| Compound | Symmetry | Theory | Arithmetic mean of the Voigt and Reuss shear moduli [GPa] | E_Hill [GPa] | Highest Gamma-point phonon wavenumber of the calculated cell [1/cm] | Energy relative to the composition-weighted average of IrS2 and RuS2 in their Pa-3 forms [meV/atom] | νH | Longitudinal wave velocity of the polycrystalline aggregate [km/s] |
|---|---|---|---|---|---|---|---|---|
| Ru3IrS8 (ruthenium iridium sulfide) | No. 148 | MACE-MPA-0 (machine-learned potential) | 133.1 | 334.8 | 382.3 | -16.21 | 0.258 | 7.750 |